First-principles data

Calculations on Cs2K2AuCl3 (P4/mmm) with HSE06 hybrid DFT yield a highest Γ-point phonon frequency of the simulation cell of 123.8 cm-1 and an E_mix (ref. K4AuCl3 and Cs4AuCl3, both Pm-3m) of 27.35 meV/atom.
Calculations on monoclinic Pb2Br2ICl (Pm) with rVV10 yield a highest Γ-point phonon frequency of the simulation cell of 154.4 cm-1.
Calculations on monoclinic In2Se3 (Cm) with r2SCAN+D3(BJ) yield a highest Γ-point phonon frequency of the simulation cell of 216.2 cm-1.
Calculations on tetragonal Cd3SeTe2 (I-4m2) with r2SCAN meta-GGA yield a highest Γ-point phonon frequency of the simulation cell of 166.8 cm-1.
Calculations on Mo2Au (Fmmm) with PET-OMat-S (machine-learned potential) yield a highest Γ-point phonon frequency of the simulation cell of 206.8 cm-1.
Calculations on Ba2CaSnSeS3 (Pm) with DFT (PBEsol) yield a highest Γ-point phonon frequency of the simulation cell of 221.0 cm-1.
With r2SCAN meta-GGA, we obtain for orthorhombic ScPdAs (Pnma) a highest Γ-point phonon frequency of the simulation cell of 267.6 cm-1.
With SevenNet-l3i5 (machine-learned potential), we obtain for orthorhombic NbTa2Ru3 (Cmmm) a highest Γ-point phonon frequency of the simulation cell of 179.8 cm-1.
With MACE-MPA-0 (machine-learned potential), we obtain for tetragonal MnN (+3% axial strain in the [110] direction) a highest Γ-point phonon frequency of the simulation cell of 337.0 cm-1, a strain energy of 3.315 meV/atom and a σ_uniaxial (tensile > 0) of 3.757 GPa.
Calculations on monoclinic CdMg3ZnSTe4 (Cm) with HSE06 hybrid DFT yield a highest Γ-point phonon frequency of the simulation cell of 340.0 cm-1 and an E_mix (ref. CdZn4STe4 and CdMg4STe4, both Imm2) of -1.187 meV/atom.
Calculations on tetragonal Cs3RbPd2H8 (P-4) with r2SCAN meta-GGA yield a highest Γ-point phonon frequency of the simulation cell of 1868 cm-1 and an E_mix (ref. Cs2PdH4 and Rb2PdH4, both P42/mnm) of 2.592 meV/atom.
With r2SCAN meta-GGA, we obtain for triclinic Ni10SiGe (P-1) (remark: doubtful) a highest Γ-point phonon frequency of the simulation cell of 315.1 cm-1.
With PET-OMat-S (machine-learned potential), we obtain for tetragonal Ca2As (I4/mmm) a highest Γ-point phonon frequency of the simulation cell of 245.0 cm-1.
With HSE06 hybrid DFT, we obtain for rhombohedral Gd2O3 (R-3c) a highest Γ-point phonon frequency of the simulation cell of 571.6 cm-1 and a maximum local spin moment of 6.930 μ_B.
With HSE06+D3(BJ), we obtain for Re2MoS5Te (Cm) a highest Γ-point phonon frequency of the simulation cell of 438.0 cm-1.
Calculations on GaSc2Al2N5 (C2) with HSE06 hybrid DFT yield a highest Γ-point phonon frequency of the simulation cell of 686.8 cm-1 and an E_mix (ref. GaAl4N5 and GaSc4N5, both I-4) of 46.06 meV/atom.
With GFN1-xTB (tight binding), we obtain for monoclinic Ga5AlNP5 (Cm) a highest Γ-point phonon frequency of the simulation cell of 432.1 cm-1.
Calculations on triclinic BeZnTeSe (P1) with DFT (PBEsol) (remark: doubtful: it relaxed to a cell whose proportions differ from the given one's by over 8%) yield a highest Γ-point phonon frequency of the simulation cell of 478.8 cm-1 and an E_mix (ref. BeZnTe2 and BeZnSe2, both R3m) of 35.34 meV/atom.
With PET-OMat-S (machine-learned potential), we obtain for monoclinic ScGe2SbSeS4 (Cm) a highest Γ-point phonon frequency of the simulation cell of 297.3 cm-1.
Calculations on orthorhombic Pb2Sn2S3Te (Pmmm) with r2SCAN meta-GGA yield a highest Γ-point phonon frequency of the simulation cell of 224.5 cm-1.
Calculations on Ba2PoTe (P4/mmm) with DFT (PBEsol) yield a highest Γ-point phonon frequency of the simulation cell of 97.22 cm-1 and an E_mix (ref. BaPo and BaTe, both Fm-3m) of 4.097 meV/atom.
With r2SCAN meta-GGA, we obtain for monoclinic Ca2ZnH3O3F3 (Cm) a highest Γ-point phonon frequency of the simulation cell of 3590 cm-1.
Calculations on monoclinic SrAgZnGa (Cm) with PET-MAD-S 1.6 (machine-learned potential) yield a highest Γ-point phonon frequency of the simulation cell of 195.7 cm-1.
With MACE-MPA-0 (machine-learned potential), we obtain for orthorhombic ZrNb2Mo (Cmmm) a highest Γ-point phonon frequency of the simulation cell of 195.6 cm-1.